DFT results

α-cristobalite SiO2(101) with 4.9 NH2 per nm², etch step (*O)3Si(NH2) + HF(g) + NH3(g) → (*O)2SiF(NH2) + *OH + NH3(g) (HF breaking the Si-O back bond, with NH3 as the proton's relay), 1.63 nm² cell by r2SCAN+rVV10 (remark: the surface is metastable, as it has a lower form) → zero-point correction to the activation barrier (from the adsorbed state) 0.02 eV, zero-point correction to the transition-state energy (relative to the separated reactants) 0.18 eV, zero-point correction to the co-adsorption energy of both molecules before reaction 0.17 eV, zero-point correction to the reaction energy (from the separated reactants to the separated products) 0.12 eV
clean a-InGaZnO4 slab, surface O atom (bonded to Ga, and to Si of the adsorbate; 0.4 Å above the adsorbate-free surface's top heavy atom) beside reacted trisilylamine (split into H8NSi3 (on O and Zn) and H (on Ga)), coverage 0.86 per nm² by r2SCAN on r2SCAN+rVV10 geometries (remark: one small patch, and a learned potential made the glass; other products may be lower) → Bader charge of O (ground state) -1.50 e, Bader charge of O (with the core hole, counting its charge) -0.85 e